Simulation summary

formula & symmetry & case & theory & remark & surface energy γ [J/m^2] & measured \\
\hline
(10$\bar{1}$0) ZnTe surface & P6$_{3}$mc & 7.4 Å thick film & LDA & doubtful: it includes the strain energy of another functional's geometry & 0.49 & ZnTe (F-43m): surface energy 0.56 J/m² ((110) face, fracture energy, fracture experiments) \\
purple plague (AuAl$_{2}$) & - & (111) facet, 6.9 Å thick film & PBEsol & - & 1.19 & - \\
(11$\bar{2}$0) WP surface & P$\bar{6}$m2 & 8.0 Å thick film & PBE & doubtful: it includes the strain energy of another functional's geometry & 2.47 & - \\
(101) Ni$_{2}$B surface & I4/mcm & 4.8 Å thick film & r2SCAN & - & 2.45 & - \\